Al₂CuY in C2/m, neutral vacancy on the copper sublattice (site 1 of 2), 36-atom supercell, elemental reference states by SOGGA (remark: doubtful: it includes the strain energy of another functional's geometry) -> defect formation energy 1.90 eV